When SrAlSi (P-6m2) is calculated with r²SCAN, the solar absorptance of a flat surface is 58 %, the localized surface plasmon resonance quality factor −ε$_1$/ε$_2$ at 555 nm is 0.00, the reflectance at 555 nm is 38 %, the luminous transmittance in daylight (10 nm film) is 42 %, the ΔR between polarizations at 555 nm is 1 points and the ratio of the two largest principal plasma energies (smaller/larger) is 1.
We ran r²SCAN on hexagonal HfRuP and found that its solar absorptance of a flat surface is 48 %, its localized surface plasmon resonance quality factor −ε$_1$/ε$_2$ at 450 nm is 0.00, its reflectance at 450 nm is 50 % and its ΔR between polarizations at 450 nm is 11 points.